Computed values

r²SCAN-L gives VNb8 in I4/mmm (-2.4% [001] uniaxial strain) an electronic DOS in a window of about ±0.2 eV centered on the Fermi energy of 1.493 states/eV per atom.
r²SCAN-L predicts that Re2TaS2Se4 in P3m1 has an electronic DOS in a window of about ±0.2 eV centered on the Fermi energy of 0.867 states/eV per atom.